Formula, Case, Method, Remark, 0 K thermochemical threshold energy [eV]
the gas-phase dissociative electron attachment e⁻ + SnMe3(dmp) → SnMe2(dmp)⁻ (rearranged) + CH3, dmp: 3-dimethylaminopropyl, PBE0-D3(BJ)//ωB97X-D3(BJ), not checked against measurements, 1.37
the gas-phase ion-pair formation e⁻ + Mg(NH2)(OiPr) → Mg(NH2)⁻ + OiPr⁺ (rearranged) + e⁻, -, PBE0-D3(BJ)//ωB97X-D3(BJ), not checked against measurements, 8.54
gas-phase reaction e + RuH2(CO)4 → RuH(CO)4 + H⁺ + 2e, -, B2GP-PLYP-D3(BJ)//ωB97X-D3(BJ), not checked against measurements, 16.57
gas-phase reaction e + NiFCl → NiCl + F⁺ + 2e, -, ωB97M-V//ωB97X-D3(BJ), not checked against measurements; an electronic state is unsure, 22.05
gas-phase electron-impact dissociative ionization e + CuO2 → CuO⁺ + O + 2e, -, r²SCAN-D4//ωB97X-D3(BJ), not checked against measurements; the double hybrid and the other functionals disagree; a ground state's spin is unsure, 12.68
the gas-phase dissociative ionization e⁻ + InH3(py) → InH3 + pyridine⁺ + 2 e⁻, py: pyridine, PBE0-D3(BJ)//ωB97X-D3(BJ), not checked against measurements, 9.75
the gas-phase dissociative electron attachment e⁻ + AlHEt2 → AlEt2⁻ + H, -, ωB97M-V//ωB97X-D3(BJ), not checked against measurements, 2.64
gas-phase dissociative ionization e⁻ + GaMe(OH) → Ga(OH)⁺ + CH3 + 2 e⁻, -, PBE0-D3(BJ)//ωB97X-D3(BJ), not checked against measurements, 10.45
gas-phase dissociative ionization e⁻ + n-C4F9 → n-C3F7 + CF2⁺ + 2 e⁻, parent molecule: nonafluorobutyl radical, B2GP-PLYP-D3(BJ)//ωB97X-D3(BJ), not checked against measurements, 13.46
gas-phase dissociative ionization e⁻ + MoCp(CO)(NO) → MoCp(CO) + NO⁺ + 2 e⁻, -, ωB97M-V//ωB97X-D3(BJ), not checked against measurements; far from the other functionals; a ground state's spin is unsure, 12.34
gas-phase dissociative electron attachment e⁻ + Hdmpd → dmpd + H⁻, "parent molecule: 2,4-dimethyl-1,3-pentadiene, dmpd: 2,4-dimethylpentadienyl radical", r²SCAN-D4//ωB97X-D3(BJ), not checked against measurements, 2.58
CO⁺ + MnCl + 2e⁻ fragmentation channel of gas-phase MnCl(CO) under electron impact, -, r²SCAN-D4//ωB97X-D3(BJ), not checked against measurements, 14.79
gas-phase DEA pathway of TiF3(NH2) with TiF3⁻ as the ionic fragment and NH2 as the neutral fragment, -, PBE0-D3(BJ)//ωB97X-D3(BJ), not checked against measurements, 2.56
gas-phase ion-pair dissociation e⁻ + CHF2O → HCOF⁺ + F⁻ + e⁻, parent molecule: difluoromethoxy radical, ωB97M-V//ωB97X-D3(BJ), not checked against measurements, 10.01
gas-phase reaction e + MoFCl2 → MoCl2 + F⁺ + 2e, -, PBE0-D3(BJ)//ωB97X-D3(BJ), not checked against measurements, 22.55
gas-phase dissociative electron attachment e⁻ + GaMe2(NMe2) → GaMe2 + NMe2⁻, -, PBE0-D3(BJ)//ωB97X-D3(BJ), not checked against measurements, 2.87
gas-phase electron-impact dissociative ionization e + CuCl(CO) → Cu(CO)⁺ + Cl + 2e, -, PBE0-D3(BJ)//ωB97X-D3(BJ), not checked against measurements, 11.65
gas-phase reaction e + WHF4 → WHF3 + F⁺ + 2e, -, ωB97M-V//ωB97X-D3(BJ), not checked against measurements, 22.31
the gas-phase dissociative electron attachment e⁻ + AlH(OEt) → AlH + OEt⁻, -, B2GP-PLYP-D3(BJ)//ωB97X-D3(BJ), not checked against measurements, 1.89
gas-phase dissociative electron attachment e⁻ + SnEtCl2 → SnCl2 + C2H5⁻, -, ωB97M-V//ωB97X-D3(BJ), not checked against measurements, 1.11
the gas-phase dissociative electron attachment e⁻ + CrOCl → CrO⁻ + Cl, -, ωB97M-V//ωB97X-D3(BJ), not checked against measurements; a ground state's spin is unsure, 3.18
gas-phase dissociative ionization e⁻ + SnCp(OH) → Sn(OH)⁺ + Cp + 2 e⁻, -, CCSD(T)//ωB97X-D3(BJ), not checked against measurements, 9.46
the gas-phase dissociative electron attachment e⁻ + CH3CO → CO + CH3⁻, parent molecule: acetyl radical, ωB97M-V//ωB97X-D3(BJ), not checked against measurements, 0.40
gas-phase dissociative ionization e⁻ + MoCpCl(CO)3 → MoCpCl(CO)2 + CO⁺ + 2 e⁻, -, ωB97M-V//ωB97X-D3(BJ), not checked against measurements; a ground state's spin is unsure, 15.37
electron-impact fragmentation of GeCl(OH)3 gas into the positive ion GeCl(OH)2⁺ and the negative ion OH⁻, -, B2GP-PLYP-D3(BJ)//ωB97X-D3(BJ), not checked against measurements, 10.55
electron-induced dipolar dissociation (DD) of an isolated Al(NH2) molecule into Al⁺ and [NH2]⁻, -, PBE0-D3(BJ)//ωB97X-D3(BJ), not checked against measurements, 9.75
Y(OH)2⁺ + OH + 2e⁻ channel in electron ionization of gas-phase Y(OH)3, -, PBE0-D3(BJ)//ωB97X-D3(BJ), not checked against measurements, 10.75
gas-phase ion-pair formation e⁻ + RhMe(CO)4 → Rh(CO)4⁺ + CH3⁻ + e⁻, -, r²SCAN-D4//ωB97X-D3(BJ), not checked against measurements, 8.94
gas-phase reaction e + TaHCl3 → TaCl3 + H⁺ + 2e, -, CCSD(T)//ωB97X-D3(BJ), not checked against measurements; a ground state's spin is unsure, 16.39
gas-phase dissociative attachment (e + ZnCl(OSiH3) → SiH3O⁻ + ZnCl), -, ωB97M-V//ωB97X-D3(BJ), not checked against measurements, 1.18
dissociative electron attachment to gas-phase La(SiH3)Cl2 yielding La(SiH3)Cl⁻ + Cl, -, r²SCAN-D4//ωB97X-D3(BJ), not checked against measurements, 3.95
the gas-phase dissociative electron attachment e⁻ + IrHF2 → IrF2⁻ + H, -, CCSD(T)//ωB97X-D3(BJ), not checked against measurements, 0.04